{"compound": "wolframite-type magnesium tungstate", "system": "biaxial ε∥ = -1%, (001) plane", "method": "DFT (r2SCAN)", "lowest optical phonon at the zone centre (negative if imaginary) [cm⁻¹]": 99.57}
{"compound": "SO3", "space_group": "P21/c", "system": "+1.5% shear strain between [001] and [010]", "method": "SevenNet-l3i5+D3(BJ) (machine-learned potential)", "energy relative to the unstrained cell [meV/atom]": 0.057, "shear stress [GPa]": 0.089}
{"compound": "NiSc2Sb", "space_group": "Amm2", "system": "at the lattice parameters of Sc2NiAs", "method": "DFT (r2SCAN)", "mean distance to the nearest neighbour [Å]": 2.562, "mean distance from the Sb site to its 9 nearest neighbours [Å]": 2.746}
{"compound": "WMo3", "space_group": "Fm-3m", "method": "DFT (PBEsol)", "remark": "without LO-TO splitting", "top optical phonon [cm⁻¹]": 228}
{"compound": "Ta3HfV2C6", "space_group": "P4mm", "method": "hybrid DFT (HSE06)", "volume [Å³ per atom]": 10.6}
{"compound": "Li2KP", "space_group": "R3m", "method": "hybrid DFT (HSE06)", "remark": "doubtful", "hole mass (harmonic mean over directions) [m_e]": 0.571}
{"compound": "CsKLi2S2", "space_group": "P4mm", "system": "on the lattice of CsKLi2Se2", "method": "DFT (r2SCAN)", "mean distance to the nearest neighbour [Å]": 2.846, "mean distance from the S site to its 4 nearest neighbours [Å]": 2.608}
{"compound": "Pt5SiAs", "space_group": "P4/mmm", "method": "DFT (PBEsol)", "volume [Å³ per atom]": 15.4}
{"compound": "MgCd2HgS4", "space_group": "Pm", "method": "hybrid DFT (HSE06)", "theoretical band gap [eV]": 2.12}
{"compound": "PtMgZnSb", "space_group": "F-43m", "method": "hybrid DFT (HSE06)", "volume [Å³ per atom]": 18.2}
{"compound": "CuAgZnGeS4", "space_group": "I-4", "system": "+3.38% shear strain between [110] and [001]", "method": "vdW-DF2", "energy relative to the unstrained cell [meV/atom]": 2.362, "shear stress [GPa]": 0.990}
{"compound": "Sc2PO", "space_group": "R-3m", "method": "DFT (PBEsol)", "resistivity times mean free path, ρλ (mean over directions) [10⁻¹⁶ Ω m²]": 13.12, "resistivity times mean free path, ρλ (in the basal plane) [10⁻¹⁶ Ω m²]": 14.27, "resistivity times mean free path, ρλ (along c) [10⁻¹⁶ Ω m²]": 11.28, "Poisson's ratio (Hill average)": 0.253, "longitudinal speed of sound in a polycrystal [km/s]": 7.702, "transverse speed of sound in a polycrystal [km/s]": 4.431}